Simulation summary

Formula & Space group & Method & Shear modulus μ [GPa] & Young's modulus [GPa] \\
\hline
monoclinic SrCa2SnTe4 & Cm, #8 & r2SCAN & 21 & 53 \\
rhombohedral SrSnN2 & R-3m, #166 & r²SCAN+rVV10 & 83 & 209 \\